DFT results

Q: What does r²SCAN+rVV10 give for an antipolar o-HfO2 (100) film (Pbca, freestanding, 6 cation layers thick) (indexed on a 10.0 × 5.2 × 5.0 Å cell, with 2 × (O replaced by NH) on each face per 26 Å² cell) (remark: not checked against measurements)?
A: The cation-plane spacing d(1–2), numbered from the outermost plane, mean of top and bottom is 2.169 Å, the cation-plane spacing d(2–3), numbered from the outermost plane, mean of top and bottom is 2.680 Å and the cation-plane spacing d(3–4), numbered from the outermost plane, mean of top and bottom is 2.296 Å.

Q: What does RPBE//rev-vdW-DF2 give for the elementary step Si2Cl6* → SiCl2SiCl3* + Cl* on the Si-terminated (011) surface of IrSi (axes b < a < c) (remark: not checked against measurements)?
A: The ΔrE for separately adsorbed species is -1.20 eV.

Q: What does one-shot HSE06 on r²SCAN+rVV10 orbitals and geometries give for a free-standing (100) film of 8 cation layers cut from body-centred tetragonal (P42/mnm) AlN (indexed on a 5.3 × 5.3 × 3.1 Å cell, bare) (remark: not checked against measurements)?
A: The surface energy (mean of both faces) is 1.7 J/m², the energy relative to bulk wurtzite (P63mc) is 279.4 meV per cation and the energy of the crystal that it was cut from relative to the bulk wurtzite (P63mc) phase is 66.6 meV per cation.

Task: estimate the r²SCAN + harmonic transition-state theory result for an O vacancy near the interface of amorphous HfO2 on amorphous In3GaZn2O8 (0.0 Å into the amorphous HfO2 from interface 2, total charge +2, reaction: H in the O vacancy + H on a nearby anion → the vacancy + H2) (remark: one path at one site in one model; the reactants have a lower arrangement; only H's modes are counted; no tunnelling; not checked against measurements).
Answer: H/D KIE for the forward step at 125 °C 2.6 and H/D KIE for the forward step at 400 °C 2.0

Q: What does rev-vdW-DF2 give for Al(C2H5)2Cl* on Al/Ni-terminated NiAl(110)?
A: The smallest bond length between Al of the adsorbate and Ni of the surface is 2.48 Å, the nearest-neighbour distance from adsorbate Al to surface Al is 3.12 Å, the smallest bond length between Cl of the adsorbate and Al of the surface is 2.37 Å, the length of the longest Al-C bond within the adsorbed species is 2.00 Å, the max. C-C bond length (adsorbate) is 1.54 Å and the internal Al-Cl bond length of the adsorbate is 2.38 Å.

Q: What does r²SCAN+rVV10 give for the reaction O-H* + Mo(MeCp)(CO)2(NO) → O-Mo(CO)2(NO)* + MeCpH (Mo(MeCp)(CO)2(NO) = dicarbonyl(methylcyclopentadienyl)(nitrosyl)molybdenum) on amorphous SiO2 surface with an OH density of 4.1 nm⁻² (1.45 nm² cell) (remark: this method missed its lab check on barriers; one patch of a glass that a learned potential made; the slab has a lower form)?
A: The energy barrier with respect to the adsorbed state is 1.79 eV and the transition-state energy relative to the separated reactants is 0.62 eV.

Q: What does r2SCAN meta-GGA give for O at an interstitial site adjacent to a Mg-for-Si substitution (O_i–Mg_Si) in beta-Si3N4 (space group P63/m) (charge -2) (remark: such values missed their lab check)?
A: The initial-state N 1s core-level binding-energy shift relative to the perfect crystal, averaged over 2 atoms 3.4 Å from the defect center is -0.97 eV, the initial-state Si 2p core-level shift ΔEB with respect to the perfect crystal for the atom at 3.6 Å from the defect centre is -0.62 eV, the initial-state Si 2p core-level shift ΔEB with respect to the perfect crystal for the atom at 3.8 Å from the defect centre is -1.37 eV and the initial-state N 1s core-level shift ΔEB with respect to the perfect crystal for the atom at 3.9 Å from the defect centre is -0.75 eV.

Task: estimate the PBEsol + Landauer transport result for the CsCl-type RuAl Σ3 (112)[1-10] symmetric tilt boundary with Mg replacing Ru (4.59 solute atoms per nm²) (remark: the same calculation in r2SCAN missed its lab check on pure metals' clean boundaries; the solute changed the boundary's structure; may not be converged).
Answer: change in specific resistance relative to the clean grain boundary 1.21 fΩ m², AR 1.84 fΩ m², average probability of electron reflection 71.5 % and areal Landauer conductance 0.3894 ×10¹⁵ S/m²

Task: estimate the ωB97X-D3(BJ) result for the transition state of the gas-phase silylation Ru(MeCp)2 + SiH4 → Ru(MeCp)(SiH3) + MeCpH (singlet path, step 1 of 2; MeCpH: 1-methylcyclopentadiene).
Answer: d(H–C) for the bond formed by the reaction 2.87 Å and MBO of the H–C bond that forms in the reaction 0.00

Q: What does r²SCAN + harmonic transition-state theory give for nitrogen vacancy near the Si3N4/Si(001) interface (0.1 Å into the Si from interface 1, total charge +2, reaction: H in the N vacancy → the vacancy + H on a nearby anion) (remark: one path at one site in one model; only H's modes are counted; no tunnelling; not checked against measurements)?
A: The H/D KIE for the forward step at 125 °C is 2.1 and the H/D KIE for the forward step at 400 °C is 1.7.

Q: What does r2SCAN meta-GGA give for the hcp Ru(0001) / 7.3 N atoms per nm² / CsCl-type NiAl(110) junction (listed from the bottom up, matched at 13:7 surface cells, strained by up to 1.1%, close-packed rows parallel) (remark: an idealized interface; a lower structure may exist)?
A: The Bader net charge per nm² of interface, N is -13.4 e/nm².

Task: estimate the ωB97M-V//ωB97X-D3(BJ) result for gaseous PbMe2 (name: dimethyllead) (remark: not checked against measurements).
Answer: vertical IE 7.99 eV, adiabatic ionization energy 7.69 eV, vertical electron affinity (VEA) 0.54 eV, EA_adiab 0.63 eV and vertical detachment energy of the anion 0.66 eV

Task: estimate the transition-state theory on r²SCAN+rVV10 result for a single Cu adatom on a single pseudomorphic layer of Pt on W(110) (remark: not checked against measurements; the added element's arrangement is assumed).
Answer: adatom hop rate per path along the easy diffusion direction at 25 °C 1.2e+07 s⁻¹, adatom hop rate per path along the easy diffusion direction at 100 °C 1.2e+08 s⁻¹, adatom hop rate per path along the easy diffusion direction at 250 °C 1.8e+09 s⁻¹ and adatom hop rate per path along the easy diffusion direction at 400 °C 7.9e+09 s⁻¹

Task: estimate the PBEsol on r²SCAN geometries result for molybdenum vacancy in amorphous Mo2C (mean over sites) (remark: not checked against measurements; a learned potential made the glass; sites were chosen for an easy hop of the host's atom).
Answer: vacancy migration barrier via a neighboring Mo atom 0.80 eV

Task: estimate the harmonic transition-state theory on rev-vdW-DF2 result for the reaction Ni(CH2CHCH2)(Cp)* + H* → Ni(Cp)* + CH3CHCH2* on Ni/Si-terminated NiSi(111) (remark: this method missed its lab check on barriers; the barrier may be far too high, as the path may not begin at the reactant's lowest pose; only an estimate, as no saddle converged).
Answer: base-10 logarithm of the per-site forward rate constant in s⁻¹ at 200 °C and unit coverages -0.9, base-10 logarithm of the per-site forward rate constant in s⁻¹ at 300 °C and unit coverages 1.5, base-10 logarithm of the per-site forward rate constant in s⁻¹ at 400 °C and unit coverages 3.3 and lg(k_rev/s⁻¹) at 300 °C, site-normalised, unit coverages -15.9

Q: What does r²SCAN with semicore states give for an O atom (bonded to 3 In and 1 Zn at 2.01 to 2.23 Å) in amorphous In-Ga-Zn-O (In:Ga:Zn = 3:1:2) (defect-free, quenched sample 4) (remark: such values missed their lab check; a learned potential made the glass)?
A: The ¹⁷O quadrupole coupling C_Q (eQV_zz/h) is -1.66 MHz.